{"compound": "uzonite (As₄S₅)", "method": "r2SCAN+rVV10", "D_calc [g/cm3]": 3.36, "energy above the convex hull of competing phases [meV atom⁻¹]": 9, "cohesive energy E_c [eV per atom]": 3.23, "measured": "density = 3.385 g/cm³ (uzonite)"}